Simulation summary

According to PET-OMat-S (machine-learned potential), Ga3PAsSb in P3m1 has a bulk modulus of 55 GPa.

According to rev-vdW-DF2, a Cr substitutional on W (Cr_W) (next to 6 Se) in WSeTe in P-6m2, #187 (1-in-8 replacement) (remark: doubtful) has an energy of substitution of 0.45 eV.